- rock-salt BaSe (Fm-3m): hybrid DFT (HSE06) ωTO(Γ) 105 1/cm; vs experiment: zone-centre TO phonon = 100 cm⁻¹